Simulation summary

With HSE, we obtain for Au<sub>2</sub>Ca<sub>5</sub> (C2/c) a calculated electronic band gap of 0.0 eV. Calculations on the (11-20) surface of ZnSiO3 (R3m) (11.0 Å film) with HSE yield a calculated electronic band gap of 4.5 eV. With HISS, we obtain for a (010)-oriented surface of Sn<sub>2</sub>Au<sub>3</sub>Pd<sub>4</sub> (C2/m) (8.3 Å thick layer) a calculated electronic band gap of 0.0 eV. With HISS, we obtain for YMg<sub>5</sub> (P4/mmm) a calculated electronic band gap of 0.0 eV. Calculations on a (311)-oriented surface of L12 Ir<sub>3</sub>Ti (3.5 Å thick layer) with r2SCAN+SOC yield a calculated electronic band gap of 0.0 eV. Calculations on Rb3LiAg2BiSb (Pm, no. 6) with HSE yield a calculated electronic band gap of 1.2 eV. Calculations on KCNSe (P2<sub>1</sub>/c) with BEEF-vdW yield a calculated electronic band gap of 3.7 eV. With r2SCAN+SOC, we obtain for the (10-10) surface of Hf2Si (P-62m) (18.8 Å film) a calculated electronic band gap of 0.0 eV. Calculations on a (11-20)-oriented surface of PtMnGe (P-6m2) (4.2 Å thick layer) with MS-B86bl yield a calculated electronic band gap of 0.0 eV. With r²SCAN, we obtain for Si5GeC2Sn2 (Cm) a calculated electronic band gap of 0.4 eV. With HSE, we obtain for a (001) film of La2Rh2Zn (about 12 Å thick (on the ordered crystal's own axes), with Cu for the outermost Rh) a calculated electronic band gap of 0.0 eV. With HSE, we obtain for a (11-20)-oriented surface of Hg<sub>3</sub>S<sub>2</sub>Se (P3m1) (6.3 Å thick layer) a calculated electronic band gap of 1.6 eV.